Task: estimate the r²SCAN result for Hf3Ir5B2 (space group P4/mbm).
Answer: EFG asymmetry parameter η at the B site 0.07

Task: estimate the r²SCAN result for Sc5Co2Sn (space group I4/mcm).
Answer: average net Bader charge per Sc atom 1.38 e, average net Bader charge per Co atom -2.17 e and average net Bader charge per Sn atom -2.55 e

Task: estimate the r2SCAN+rVV10 result for C15H18Br3ClO3 (space group C2).
Answer: average net Bader charge per C atom 0.22 e and average net Bader charge per H atom 0.04 e

Task: estimate the r2SCAN with HSE06 band edges result for Mg on the Sc site (MgSc) in ScGa7N8 (space group Cm) (in the growth limit that most favours this defect) (remark: further charges may be stable).
Answer: midgap formation energy -0.04 eV

Task: estimate the r²SCAN result for the 189Os Mössbauer effect in ErOsB4 (space group Pbam).
Answer: Os Mössbauer quadrupole coupling constant e²qQ 4.79 mm/s, zz component of the Os electric-field-gradient tensor in its principal axis system 6.72 ×10²¹ V/m² and EFG asymmetry parameter η at the Os site 0.57

Task: estimate the r²SCAN result for NaSr2AmTi4O12 (space group P-42m).
Answer: americium site moment 5.55 μ_B

Q: What does r²SCAN give for LiHg3 (space group P63/mmc)?
A: The ħω of the lowest plasmon is 7.27 eV.

Task: estimate the r2SCAN + spin-orbit coupling result for MoI3 (molybdenum triiodide) (space group P63/mcm).
Answer: magnetocrystalline anisotropy K -0.17 MJ/m³ and magnetocrystalline energy -0.16 meV per magnetic atom

Task: estimate the GW (G0W0@HSE06) result for PtSiSb (space group Pbca).
Answer: computed electronic band gap 0.3 eV

Q: What does r2SCAN + spin-orbit coupling give for V2RhPt9 (space group P4/mmm)?
A: The magnetocrystalline anisotropy K is -1.22 MJ/m³ and the magnetocrystalline energy is -0.68 meV per magnetic atom.

Q: What does r²SCAN give for Ta4W3Mo (space group Pmmm)?
A: The hyperbolic window width is 0.00 eV.

Q: What does r2SCAN + spin-orbit coupling give for CaFe2As2 (Ca122) (space group I4/mmm)?
A: The m_orb(Fe) for M ∥ [1 −1 0] is 0.068 μ_B and the m_L(Fe) with spins along the c direction is 0.066 μ_B.

Q: What does r2SCAN with HSE06 band edges give for V on La's site in La4Si2O7S3 (space group I41/amd) (site 16h at 0 0.01 0.34) (remark: further charges may be stable)?
A: The charge-state transition level (2+/+) referenced to the VBM is 0.09 eV.

Task: estimate the r²SCAN result for a neutral Sn vacancy in Y3PtIn3Sn2 (space group P-62m) (Sn-rich) (remark: ends as Pt on Sn's site, 4.9 Å from a vacancy of Pt).
Answer: E_f 0.1 eV

Q: What does HSE give for an interstitial H atom (H_i) in In3PO4 (space group P63)?
A: The charge-state transition level (+/−) referenced to the VBM is 0.67 eV and the charge-state transition level (+/−) under the CBM is 0.51 eV.

Task: estimate the r²SCAN result for the 197Au Mössbauer effect in YAuOSe (space group P4/nmm).
Answer: quadrupole splitting (QS) at the Au site 0.47 mm/s, zz component of the Au electric-field-gradient tensor in its principal axis system 4.42 ×10²¹ V/m² and EFG asymmetry parameter η at the Au site 0.00

Task: estimate the r2SCAN + spin-orbit coupling result for electron carriers in HBO2 (metaboric acid) (space group P21/c).
Answer: peak relaxation-time-normalized power factor at 600 K 12 ×10¹⁰ W/(m K² s) and peak relaxation-time-normalized power factor at 900 K 24 ×10¹⁰ W/(m K² s)

Q: What does r2SCAN+rVV10 give for amorphous Sb33Se67 (remark: this method failed its lab check; its conductivities tend to be low)?
A: The κ_AF(100 K) is 0.138 W/m-K, the κ_AF(150 K) is 0.147 W/m-K, the κ_AF(200 K) is 0.150 W/m-K, the κ_AF(250 K) is 0.152 W/m-K, the κ_AF(400 K) is 0.154 W/m-K and the κ_AF(500 K) is 0.154 W/m-K.

Q: What does r2SCAN + spin-orbit coupling give for Sc3CrAl3Si2 (space group P-62m)?
A: The magnetocrystalline anisotropy K is 0.015 MJ/m³ and the magnetocrystalline energy is 0.014 meV per magnetic atom.

Task: estimate the r²SCAN result for the 197Au Mössbauer effect in Y2Cu2Au (space group P4/mbm).
Answer: quadrupole splitting (QS) at the Au site 2.60 mm/s, zz component of the Au electric-field-gradient tensor in its principal axis system 24.5 ×10²¹ V/m² and EFG asymmetry parameter η at the Au site 0.00

Task: estimate the r²SCAN result for 6H-perovskite NaBa3Ir2O9.
Answer: magnetic ordering temperature in the mean-field approximation 166 K and Weiss constant θ 43 K

Task: estimate the r2SCAN with HSE06 band edges result for an O vacancy (VO) in pyrochlore calcium pyroniobate (Wyckoff site 8a, (x, y, z) = (0.12, 0.12, 0.12), atomic chemical potentials minimizing the defect formation energy) (remark: further charges may be stable; The perfect crystal gains by a distortion that a defect or a carrier set off in another calculation, so it is probably unstable at 0 K, and these numbers are for the undistorted form).
Answer: midgap formation energy -0.56 eV

Q: What does r2SCAN + spin-orbit coupling give for V2Mn3Ga (space group Cmmm)?
A: The magnetocrystalline anisotropy K is 0.013 MJ/m³ and the magnetocrystalline energy is 0.0013 meV per magnetic atom.

Task: estimate the r²SCAN result for Y2Ir2Al3 (space group C2/m).
Answer: zz component of the Ir electric-field-gradient tensor in its principal axis system 17.2 ×10²¹ V/m², EFG asymmetry parameter η at the Ir site 0.91, absolute value of eQV_zz/h at the iridium nucleus 339 MHz and Ir NQR frequency ν_NQR (highest line) 191 MHz